Relaxed structures from a DFT study of SiMe3(NMe2) adsorbed on TiN(111), with a full layer of F in the places of the next N

They can include metastable forms and reference structures, such as a clean host or a free molecule. Learned potentials proposed many of the starting structures, and made any amorphous part.

A slab (C5F12H15N37O12SiTi48), relaxed in r2SCAN+rVV10 with the first 48 atoms held:
130
Lattice="10.3475 0 0 -5.1737 8.9612 0 0 0 30" pbc="T T F"
O 1.725 0 5
O 6.898 0 5
O -0.862 1.494 5
O 4.311 1.494 5
O 1.725 2.987 5
O 6.898 2.987 5
O -0.862 4.481 5
O 4.311 4.481 5
O -3.449 5.974 5
O 1.725 5.974 5
O -0.862 7.468 5
O 4.311 7.468 5
Ti 3.449 0 5.95
Ti 8.623 0 5.95
Ti 0.862 1.494 5.95
Ti 6.036 1.494 5.95
Ti -1.725 2.987 5.95
Ti 3.449 2.987 5.95
Ti 0.862 4.481 5.95
Ti 6.036 4.481 5.95
Ti -1.725 5.974 5.95
Ti 3.449 5.974 5.95
Ti -4.311 7.468 5.95
Ti 0.862 7.468 5.95
N 0 0 7.17
N 5.174 0 7.17
N 2.587 1.494 7.17
N 7.761 1.494 7.17
N 0 2.987 7.17
N 5.174 2.987 7.17
N -2.587 4.481 7.17
N 2.587 4.481 7.17
N 0 5.974 7.17
N 5.174 5.974 7.17
N -2.587 7.468 7.17
N 2.587 7.468 7.17
Ti 1.725 0 8.389
Ti 6.898 0 8.389
Ti -0.862 1.494 8.389
Ti 4.311 1.494 8.389
Ti 1.725 2.987 8.389
Ti 6.898 2.987 8.389
Ti -0.862 4.481 8.389
Ti 4.311 4.481 8.389
Ti -3.449 5.974 8.389
Ti 1.725 5.974 8.389
Ti -0.862 7.468 8.389
Ti 4.311 7.468 8.389
N 3.454 0.001 9.625
N 8.626 0.004 9.635
N 0.86 1.499 9.625
N 6.036 1.494 9.617
N -1.719 2.988 9.624
N 3.451 2.991 9.636
N 0.863 4.481 9.617
N 6.034 4.487 9.625
N -1.723 5.979 9.636
N 3.456 5.975 9.625
N -4.311 7.468 9.618
N 0.86 7.474 9.625
Ti 5.182 0.015 10.872
Ti 2.579 1.48 10.868
Ti 7.746 1.507 10.87
Ti 0.008 3.002 10.871
Ti 5.192 2.982 10.871
Ti 2.572 4.494 10.871
Ti 7.753 4.467 10.867
Ti 0.019 5.968 10.87
Ti 5.182 5.99 10.874
Ti -2.602 7.481 10.874
Ti 2.579 7.454 10.867
Ti -5.155 8.954 10.874
N 6.898 2.984 12.027
N 1.722 5.971 12.027
N -3.452 8.956 12.031
N 6.885 0.006 12.095
N -0.856 1.503 12.113
N 4.322 1.488 12.095
N 1.713 2.994 12.096
N -0.851 4.472 12.094
N 4.317 4.492 12.113
N 6.886 5.982 12.1
N -0.857 7.478 12.113
N 4.324 7.461 12.099
Ti 3.384 0.026 13.18
Ti 0.917 1.45 13.179
Ti 6.066 1.546 13.178
Ti 3.438 2.967 13.171
Ti 8.558 3.011 13.179
Ti 6.091 4.435 13.178
Ti 0.891 4.533 13.178
Ti -1.734 5.951 13.17
Ti 3.382 6 13.178
Ti 0.915 7.423 13.179
Ti -4.28 7.522 13.194
Ti 3.434 8.94 13.17
F 5.18 0.006 14.35
F 5.17 5.968 14.341
F 10.312 0.026 14.428
F 7.78 1.483 14.437
F 0.002 2.993 14.351
F 5.155 3 14.439
F 2.607 4.472 14.437
F -0.019 5.986 14.439
F -2.547 7.45 14.427
F 2.598 1.52 14.482
F -2.572 4.499 14.481
F 2.593 7.491 14.481
H 3.52 0.046 16.365
H 0.592 1.442 16.451
H 4.163 6.607 16.537
H 6.182 5.388 16.551
H -2.658 6.129 17.089
N 6.013 7.396 17.14
H 4.111 8.29 17.062
C 6.617 6.08 17.279
C 4.565 7.319 17.265
C -1.753 8.802 17.431
C 0.75 1.347 17.526
H -1.205 7.882 17.646
H 1.35 2.203 17.848
H 3.921 0.649 17.971
H -0.222 1.431 18.017
Si -3.543 8.719 17.96
H 6.463 5.638 18.278
H 4.234 6.985 18.262
C -3.598 8.486 19.822
H -3.069 7.58 20.129
H -4.627 8.406 20.183
H 2.04 0.367 20.341

A slab (C5F12H15N37O12SiTi48), relaxed in r2SCAN+rVV10 with the first 48 atoms held:
130
Lattice="10.3475 0 0 -5.1737 8.9612 0 0 0 30" pbc="T T F"
O 1.725 0 5
O 6.898 0 5
O -0.862 1.494 5
O 4.311 1.494 5
O 1.725 2.987 5
O 6.898 2.987 5
O -0.862 4.481 5
O 4.311 4.481 5
O -3.449 5.974 5
O 1.725 5.974 5
O -0.862 7.468 5
O 4.311 7.468 5
Ti 3.449 0 5.95
Ti 8.623 0 5.95
Ti 0.862 1.494 5.95
Ti 6.036 1.494 5.95
Ti -1.725 2.987 5.95
Ti 3.449 2.987 5.95
Ti 0.862 4.481 5.95
Ti 6.036 4.481 5.95
Ti -1.725 5.974 5.95
Ti 3.449 5.974 5.95
Ti -4.311 7.468 5.95
Ti 0.862 7.468 5.95
N 0 0 7.17
N 5.174 0 7.17
N 2.587 1.494 7.17
N 7.761 1.494 7.17
N 0 2.987 7.17
N 5.174 2.987 7.17
N -2.587 4.481 7.17
N 2.587 4.481 7.17
N 0 5.974 7.17
N 5.174 5.974 7.17
N -2.587 7.468 7.17
N 2.587 7.468 7.17
Ti 1.725 0 8.389
Ti 6.898 0 8.389
Ti -0.862 1.494 8.389
Ti 4.311 1.494 8.389
Ti 1.725 2.987 8.389
Ti 6.898 2.987 8.389
Ti -0.862 4.481 8.389
Ti 4.311 4.481 8.389
Ti -3.449 5.974 8.389
Ti 1.725 5.974 8.389
Ti -0.862 7.468 8.389
Ti 4.311 7.468 8.389
N 3.455 0.001 9.625
N 8.625 0.005 9.636
N 0.861 1.5 9.626
N 6.036 1.494 9.618
N -1.719 2.988 9.624
N 3.451 2.991 9.636
N 0.863 4.481 9.617
N 6.034 4.487 9.626
N -1.722 5.979 9.636
N 3.455 5.976 9.624
N -4.311 7.468 9.618
N 0.86 7.474 9.626
Ti 5.179 0.016 10.873
Ti 2.582 1.479 10.869
Ti 7.747 1.508 10.872
Ti 0.006 3.003 10.873
Ti 5.192 2.982 10.872
Ti 2.573 4.496 10.87
Ti 7.755 4.466 10.865
Ti 0.019 5.968 10.872
Ti 5.18 5.99 10.872
Ti -2.599 7.483 10.874
Ti 2.581 7.455 10.867
Ti -5.155 8.956 10.872
N 6.898 2.986 12.027
N 1.725 5.971 12.028
N -3.447 8.959 12.03
N 6.887 0.007 12.098
N -0.859 1.505 12.115
N 4.32 1.485 12.096
N 1.714 2.993 12.098
N -0.851 4.472 12.091
N 4.318 4.494 12.114
N 6.888 5.982 12.098
N -0.859 7.48 12.118
N 4.321 7.46 12.092
Ti 3.381 0.029 13.195
Ti 0.913 1.447 13.179
Ti 6.06 1.55 13.176
Ti 3.443 2.968 13.169
Ti 8.557 3.016 13.181
Ti 6.091 4.437 13.181
Ti 0.888 4.535 13.177
Ti -1.731 5.947 13.17
Ti 3.384 6.002 13.181
Ti 0.915 7.421 13.178
Ti -4.289 7.524 13.177
Ti 3.442 8.938 13.172
F 5.186 0.006 14.344
F 0 2.995 14.35
F 10.326 0.015 14.444
F 7.776 1.483 14.432
F 5.156 3.005 14.441
F 2.604 4.471 14.433
F -0.018 5.984 14.441
F 5.175 5.978 14.351
F -2.573 7.438 14.421
F 2.593 1.541 14.471
F -2.576 4.505 14.486
F 2.595 7.492 14.485
H 0.867 1.656 16.39
H 6.095 7.314 16.384
H -0.119 7.795 16.549
H 5.056 1.199 16.552
H 3.652 2.107 17.117
H -1.532 6.886 17.086
N 3.435 0.016 17.168
C 4.252 1.213 17.296
C -0.929 7.774 17.284
C 0.942 1.552 17.472
C -4.223 7.438 17.467
H 5.092 7.499 17.821
H -0.075 1.501 17.87
H 1.398 2.463 17.866
H 6.561 6.532 17.894
Si 1.884 0.016 17.967
H 4.728 1.308 18.286
H -0.463 7.661 18.278
C 2.076 0.017 19.834
H 2.612 0.904 20.18
H -2.545 8.101 20.181
H 1.103 0.008 20.332

A slab (C5F12H15N37O12SiTi48), relaxed in r2SCAN+rVV10 with the first 48 atoms held:
130
Lattice="10.3475 0 0 -5.1737 8.9612 0 0 0 30" pbc="T T F"
O 1.725 0 5
O 6.898 0 5
O -0.862 1.494 5
O 4.311 1.494 5
O 1.725 2.987 5
O 6.898 2.987 5
O -0.862 4.481 5
O 4.311 4.481 5
O -3.449 5.974 5
O 1.725 5.974 5
O -0.862 7.468 5
O 4.311 7.468 5
Ti 3.449 0 5.95
Ti 8.623 0 5.95
Ti 0.862 1.494 5.95
Ti 6.036 1.494 5.95
Ti -1.725 2.987 5.95
Ti 3.449 2.987 5.95
Ti 0.862 4.481 5.95
Ti 6.036 4.481 5.95
Ti -1.725 5.974 5.95
Ti 3.449 5.974 5.95
Ti -4.311 7.468 5.95
Ti 0.862 7.468 5.95
N 0 0 7.17
N 5.174 0 7.17
N 2.587 1.494 7.17
N 7.761 1.494 7.17
N 0 2.987 7.17
N 5.174 2.987 7.17
N -2.587 4.481 7.17
N 2.587 4.481 7.17
N 0 5.974 7.17
N 5.174 5.974 7.17
N -2.587 7.468 7.17
N 2.587 7.468 7.17
Ti 1.725 0 8.389
Ti 6.898 0 8.389
Ti -0.862 1.494 8.389
Ti 4.311 1.494 8.389
Ti 1.725 2.987 8.389
Ti 6.898 2.987 8.389
Ti -0.862 4.481 8.389
Ti 4.311 4.481 8.389
Ti -3.449 5.974 8.389
Ti 1.725 5.974 8.389
Ti -0.862 7.468 8.389
Ti 4.311 7.468 8.389
N 3.455 0.001 9.624
N 8.625 0.005 9.635
N 0.86 1.5 9.625
N 6.036 1.494 9.617
N -1.719 2.988 9.625
N 3.452 2.992 9.635
N 0.863 4.481 9.617
N 6.034 4.487 9.625
N -1.722 5.979 9.635
N 3.455 5.976 9.625
N -4.311 7.468 9.617
N 0.861 7.474 9.625
Ti 5.181 0.016 10.872
Ti 2.58 1.48 10.866
Ti 7.747 1.507 10.872
Ti 0.007 3.003 10.873
Ti 5.192 2.982 10.872
Ti 2.573 4.495 10.871
Ti 7.754 4.467 10.867
Ti 0.018 5.969 10.871
Ti 5.181 5.99 10.873
Ti -2.6 7.481 10.872
Ti 2.581 7.455 10.869
Ti -5.156 8.955 10.873
N 6.898 2.983 12.029
N 1.724 5.972 12.031
N -3.451 8.959 12.031
N 6.888 0.006 12.098
N -0.857 1.504 12.116
N 4.322 1.487 12.093
N 1.715 2.996 12.095
N -0.852 4.474 12.092
N 4.317 4.49 12.115
N 6.888 5.98 12.097
N -0.86 7.479 12.113
N 4.322 7.46 12.094
Ti 3.385 0.029 13.18
Ti 0.918 1.453 13.178
Ti 6.062 1.546 13.177
Ti 3.439 2.963 13.172
Ti 8.559 3.015 13.18
Ti 6.091 4.435 13.179
Ti 0.888 4.534 13.177
Ti -1.734 5.95 13.172
Ti 3.386 6 13.181
Ti 0.909 7.424 13.177
Ti -4.286 7.52 13.179
Ti 3.441 8.936 13.176
F 5.18 5.972 14.346
F -0.008 0.022 14.428
F 5.172 0.006 14.352
F 7.778 1.486 14.433
F 0.004 2.996 14.351
F 5.155 3.001 14.44
F 2.603 4.468 14.432
F -0.019 5.987 14.44
F -2.566 7.458 14.431
F 2.597 1.516 14.485
F -2.577 4.504 14.485
F 2.582 7.483 14.47
H -0.715 1.586 16.369
H 1.607 8.919 16.381
H 4.06 5.569 16.57
H 6.113 6.748 16.561
H -4.146 8.419 17.124
H 2.579 6.332 17.152
N 4.288 7.554 17.21
C 3.654 6.252 17.323
C 5.733 7.451 17.311
C -0.795 1.518 17.454
C 1.715 8.95 17.465
H 6.424 0.913 17.818
H -1.36 2.387 17.801
H 0.21 1.599 17.874
H 1.142 8.12 17.885
Si 3.51 8.91 17.981
H 3.811 5.778 18.307
H 6.074 7.088 18.295
C 3.59 8.781 19.852
H 3.093 7.877 20.211
H 4.624 8.753 20.206
H 8.278 0.674 20.331

A slab (C5F12H15N37O12SiTi48), relaxed in r2SCAN+rVV10 with the first 48 atoms held:
130
Lattice="10.3475 0 0 -5.1737 8.9612 0 0 0 30" pbc="T T F"
O 1.725 0 5
O 6.898 0 5
O -0.862 1.494 5
O 4.311 1.494 5
O 1.725 2.987 5
O 6.898 2.987 5
O -0.862 4.481 5
O 4.311 4.481 5
O -3.449 5.974 5
O 1.725 5.974 5
O -0.862 7.468 5
O 4.311 7.468 5
Ti 3.449 0 5.95
Ti 8.623 0 5.95
Ti 0.862 1.494 5.95
Ti 6.036 1.494 5.95
Ti -1.725 2.987 5.95
Ti 3.449 2.987 5.95
Ti 0.862 4.481 5.95
Ti 6.036 4.481 5.95
Ti -1.725 5.974 5.95
Ti 3.449 5.974 5.95
Ti -4.311 7.468 5.95
Ti 0.862 7.468 5.95
N 0 0 7.17
N 5.174 0 7.17
N 2.587 1.494 7.17
N 7.761 1.494 7.17
N 0 2.987 7.17
N 5.174 2.987 7.17
N -2.587 4.481 7.17
N 2.587 4.481 7.17
N 0 5.974 7.17
N 5.174 5.974 7.17
N -2.587 7.468 7.17
N 2.587 7.468 7.17
Ti 1.725 0 8.389
Ti 6.898 0 8.389
Ti -0.862 1.494 8.389
Ti 4.311 1.494 8.389
Ti 1.725 2.987 8.389
Ti 6.898 2.987 8.389
Ti -0.862 4.481 8.389
Ti 4.311 4.481 8.389
Ti -3.449 5.974 8.389
Ti 1.725 5.974 8.389
Ti -0.862 7.468 8.389
Ti 4.311 7.468 8.389
N 3.448 0.006 9.624
N 8.623 0.001 9.618
N 0.869 1.494 9.625
N 6.039 1.498 9.636
N -1.728 2.992 9.624
N 3.449 2.988 9.618
N 0.866 4.485 9.635
N 6.042 4.482 9.626
N -1.724 5.974 9.617
N 3.447 5.979 9.625
N -4.309 7.472 9.635
N 0.869 7.469 9.626
Ti 10.334 0.012 10.874
Ti 2.598 1.506 10.872
Ti 7.779 1.488 10.873
Ti -0.01 2.974 10.862
Ti 5.16 3.001 10.87
Ti -2.576 4.494 10.875
Ti 2.606 4.476 10.875
Ti -0.014 5.988 10.872
Ti 5.165 5.962 10.869
Ti -2.567 7.463 10.869
Ti 2.598 7.481 10.871
Ti -0.008 8.95 10.871
N 9.484 1.491 12.03
N 4.308 4.48 12.031
N -0.863 7.466 12.031
N 1.732 0.012 12.114
N 4.301 1.497 12.092
N 1.738 2.982 12.097
N 6.906 2.996 12.115
N -0.877 4.486 12.09
N -3.439 5.967 12.098
N 1.732 5.983 12.116
N 4.3 7.473 12.095
N 1.736 8.954 12.099
Ti 8.654 0.047 13.177
Ti 0.799 1.523 13.179
Ti 6.02 1.477 13.173
Ti -1.665 2.945 13.181
Ti 3.491 3.031 13.179
Ti 0.84 4.46 13.167
Ti 5.969 4.5 13.181
Ti 3.507 5.933 13.187
Ti -1.692 6.024 13.178
Ti 0.801 7.489 13.181
Ti 6.025 7.45 13.169
Ti -1.671 8.918 13.181
F -2.579 4.484 14.349
F 2.589 1.496 14.354
F 7.744 1.504 14.432
F 5.2 2.975 14.447
F 2.556 4.481 14.405
F 0.02 5.964 14.44
F -2.605 7.478 14.436
F 2.59 7.474 14.36
F -5.148 8.958 14.432
F 5.188 0.02 14.482
F 0.018 3.01 14.487
F 5.2 6.002 14.475
H 6.436 4.871 16.448
H 4.497 7.619 16.456
H 2.737 3.041 16.572
H 1.444 5.03 16.61
H 4.384 3.022 17.206
H 2.128 6.542 17.21
N 3.429 4.892 17.277
C 3.389 3.443 17.356
C 2.097 5.463 17.375
C 6.353 4.944 17.533
C 4.668 7.526 17.529
H 5.612 8.028 17.759
H 6.478 3.942 17.949
H -3.155 5.547 17.89
H 3.877 8.074 18.045
Si 4.741 5.733 18.054
H 3 3.073 18.319
H 1.619 5.278 18.351
C 4.622 5.649 19.925
H 4.664 4.616 20.28
H 3.687 6.085 20.286
H 5.441 6.192 20.403

A slab (C5F12H15N37O12SiTi48), relaxed in rev-vdW-DF2 with the first 48 atoms held:
130
Lattice="10.362 0 0 -5.181 8.9737 0 0 0 30.042" pbc="T T F"
O 1.727 0 5.007
O 6.908 0 5.007
O -0.863 1.496 5.007
O 4.317 1.496 5.007
O 1.727 2.991 5.007
O 6.908 2.991 5.007
O -0.863 4.487 5.007
O 4.317 4.487 5.007
O -3.454 5.982 5.007
O 1.727 5.982 5.007
O -0.863 7.479 5.007
O 4.317 7.479 5.007
Ti 3.454 0 5.958
Ti 8.635 0 5.958
Ti 0.863 1.496 5.958
Ti 6.045 1.496 5.958
Ti -1.727 2.991 5.958
Ti 3.454 2.991 5.958
Ti 0.863 4.487 5.958
Ti 6.045 4.487 5.958
Ti -1.727 5.982 5.958
Ti 3.454 5.982 5.958
Ti -4.317 7.479 5.958
Ti 0.863 7.479 5.958
N 0 0 7.18
N 5.181 0 7.18
N 2.591 1.496 7.18
N 7.772 1.496 7.18
N 0 2.991 7.18
N 5.181 2.991 7.18
N -2.591 4.487 7.18
N 2.591 4.487 7.18
N 0 5.982 7.18
N 5.181 5.982 7.18
N -2.591 7.479 7.18
N 2.591 7.479 7.18
Ti 1.727 0 8.401
Ti 6.908 0 8.401
Ti -0.863 1.496 8.401
Ti 4.317 1.496 8.401
Ti 1.727 2.991 8.401
Ti 6.908 2.991 8.401
Ti -0.863 4.487 8.401
Ti 4.317 4.487 8.401
Ti -3.454 5.982 8.401
Ti 1.727 5.982 8.401
Ti -0.863 7.479 8.401
Ti 4.317 7.479 8.401
N 3.459 0.001 9.639
N 8.637 0.004 9.648
N 0.862 1.5 9.639
N 6.044 1.496 9.633
N -1.722 2.992 9.639
N 3.456 2.995 9.648
N 0.864 4.487 9.633
N 6.043 4.492 9.639
N -1.725 5.987 9.648
N 3.46 5.984 9.639
N -4.317 7.479 9.633
N 0.862 7.483 9.639
Ti 5.188 0.013 10.886
Ti 2.584 1.485 10.881
Ti 7.76 1.507 10.884
Ti 0.007 3.004 10.886
Ti 5.196 2.987 10.884
Ti 2.579 4.498 10.884
Ti 7.766 4.476 10.88
Ti 0.015 5.978 10.884
Ti 5.188 5.995 10.888
Ti -2.603 7.489 10.886
Ti 2.584 7.468 10.88
Ti -5.166 8.969 10.886
N 6.898 0.005 12.109
N -0.859 1.504 12.126
N 4.326 1.491 12.109
N 1.718 2.997 12.109
N 6.908 2.99 12.055
N -0.854 4.48 12.109
N 4.322 4.495 12.127
N 1.726 5.981 12.056
N 6.899 5.988 12.112
N -0.859 7.486 12.126
N 4.327 7.473 12.112
N -3.455 8.971 12.057
Ti 3.402 0.02 13.195
Ti 0.907 1.461 13.195
Ti 6.069 1.538 13.196
Ti 3.444 2.974 13.192
Ti 8.583 3.011 13.197
Ti 0.887 4.529 13.196
Ti 6.089 4.45 13.196
Ti -1.736 5.963 13.191
Ti 3.4 6.003 13.196
Ti 0.907 7.443 13.197
Ti -4.292 7.522 13.206
Ti 3.442 8.956 13.191
F 5.186 0.005 14.397
F 0.002 2.998 14.397
F 5.179 5.979 14.392
F 10.338 0.02 14.46
F 2.6 1.513 14.503
F 7.787 1.489 14.47
F 5.168 3.002 14.47
F -2.58 4.499 14.504
F 2.607 4.481 14.47
F -0.013 5.992 14.47
F -2.561 7.468 14.46
F 2.596 7.494 14.505
H 0.694 1.557 16.518
H -1.615 8.904 16.522
H 6.314 5.515 16.688
H 4.234 6.678 16.693
H -2.565 6.297 17.279
N -4.3 7.502 17.349
H 4.127 8.35 17.286
C 6.715 6.203 17.452
C 4.613 7.379 17.456
C 0.761 1.469 17.611
C -1.728 8.932 17.614
H 3.911 0.893 17.974
H -0.259 1.529 18.02
H 1.313 2.347 17.983
H -1.144 8.1 18.037
Si -3.532 8.872 18.132
H 6.564 5.716 18.44
H 4.281 6.994 18.445
C -3.613 8.732 20.011
H -3.106 7.823 20.369
H -4.655 8.695 20.367
H 2.052 0.62 20.497

A slab (C5F12H15N37O12SiTi48), relaxed in vdW-DF2 with the first 48 atoms held:
130
Lattice="10.6041 0 0 -5.3021 9.1834 0 0 0 30.744" pbc="T T F"
O 1.768 0 5.124
O 7.069 0 5.124
O -0.883 1.531 5.124
O 4.418 1.531 5.124
O 1.768 3.061 5.124
O 7.069 3.061 5.124
O -0.883 4.592 5.124
O 4.418 4.592 5.124
O -3.535 6.122 5.124
O 1.768 6.122 5.124
O -0.883 7.653 5.124
O 4.418 7.653 5.124
Ti 3.534 0 6.098
Ti 8.837 0 6.098
Ti 0.883 1.531 6.098
Ti 6.186 1.531 6.098
Ti -1.768 3.061 6.098
Ti 3.534 3.061 6.098
Ti 0.883 4.592 6.098
Ti 6.186 4.592 6.098
Ti -1.768 6.122 6.098
Ti 3.534 6.122 6.098
Ti -4.418 7.653 6.098
Ti 0.883 7.653 6.098
N 0 0 7.348
N 5.302 0 7.348
N 2.651 1.531 7.348
N 7.953 1.531 7.348
N 0 3.061 7.348
N 5.302 3.061 7.348
N -2.651 4.592 7.348
N 2.651 4.592 7.348
N 0 6.122 7.348
N 5.302 6.122 7.348
N -2.651 7.653 7.348
N 2.651 7.653 7.348
Ti 1.768 0 8.597
Ti 7.069 0 8.597
Ti -0.883 1.531 8.597
Ti 4.418 1.531 8.597
Ti 1.768 3.061 8.597
Ti 7.069 3.061 8.597
Ti -0.883 4.592 8.597
Ti 4.418 4.592 8.597
Ti -3.535 6.122 8.597
Ti 1.768 6.122 8.597
Ti -0.883 7.653 8.597
Ti 4.418 7.653 8.597
N 3.539 0.001 9.861
N 8.839 0.003 9.868
N 0.882 1.534 9.861
N 6.186 1.531 9.855
N -1.763 3.062 9.861
N 3.536 3.064 9.869
N 0.884 4.592 9.855
N 6.184 4.596 9.861
N -1.766 6.126 9.869
N 3.539 6.124 9.861
N -4.418 7.653 9.856
N 0.882 7.657 9.861
Ti 5.309 0.011 11.139
Ti 2.645 1.52 11.134
Ti 7.941 1.541 11.137
Ti 0.007 3.073 11.138
Ti 5.317 3.057 11.136
Ti 2.64 4.602 11.136
Ti 7.948 4.581 11.133
Ti 0.015 6.118 11.137
Ti 5.309 6.134 11.141
Ti 2.644 7.643 11.133
Ti -2.663 7.663 11.138
Ti -5.287 9.178 11.139
N 7.061 0.004 12.391
N -0.881 1.536 12.406
N 4.426 1.528 12.392
N 1.761 3.066 12.391
N 7.069 3.058 12.351
N -0.876 4.587 12.391
N 4.422 4.598 12.407
N 1.765 6.121 12.351
N 7.062 6.127 12.394
N 4.427 7.649 12.395
N -0.88 7.659 12.407
N -3.537 9.18 12.354
Ti 3.493 0.018 13.499
Ti 0.92 1.504 13.498
Ti 6.205 1.563 13.5
Ti 3.525 3.046 13.496
Ti 8.794 3.079 13.5
Ti 0.903 4.624 13.5
Ti 6.224 4.562 13.498
Ti -1.777 6.105 13.495
Ti 3.49 6.142 13.499
Ti 0.921 7.626 13.502
Ti -4.397 7.686 13.513
Ti 3.522 9.166 13.495
F 5.305 0.003 14.72
F 0.001 3.067 14.717
F 5.299 6.113 14.709
F 10.581 0.018 14.763
F 2.656 1.546 14.808
F 7.965 1.526 14.776
F 5.292 3.071 14.776
F -2.643 4.6 14.809
F 2.664 4.588 14.777
F -0.01 6.13 14.775
F -2.621 7.644 14.768
F 2.656 7.665 14.812
H 3.484 0.012 16.843
H 0.586 1.535 16.809
H 6.538 5.646 16.975
H 4.376 6.667 17.003
H -2.638 6.517 17.537
N 6.157 7.622 17.634
H 4.154 8.32 17.581
C 6.905 6.351 17.727
C 4.703 7.393 17.754
C 3.356 0.033 17.927
C 0.568 1.399 17.892
H -0.478 1.361 18.207
H 3.752 0.988 18.289
H 1.012 2.291 18.346
H -1.324 8.425 18.355
Si -3.764 9.049 18.425
H 6.802 5.864 18.712
H 4.411 6.998 18.742
C -3.861 8.907 20.319
H -3.316 8.03 20.683
H -4.897 8.817 20.66
H 1.872 0.603 20.806
